PBE run on Ge5 Si1 Ta3 (space group C2) finished: a-axis lattice constant = 4.975 Å, b = 8.615 Å, lattice constant c = 6.765 Å, crystal density = 10.70 g/cm3, average distance from each atom to its closest neighbor = 2.649 Å, angle β between the conventional lattice vectors a and c = 90.09 degrees
rev-vdW-DF2 run on Pt1 Te1 (space group R-3m), +1% biaxial strain in the (0001) plane finished: a-axis lattice constant = 4.026 Å, lattice constant c = 19.95 Å; vs experimental value: unstrained Pt1 Te1 (ZrCl type, R-3m): a = 3.963, c = 19.983 Å (monoclinic structure described in idealised rhombohedral symmetry, hexagonal axes)